Simulation summary

Q: What does PET-OMat-S (machine-learned potential) give for TiCu2SeTe2 (No. 36) (-1.5% uniaxial strain along [010])?
A: The volume per atom is 21.2 Å3/atom.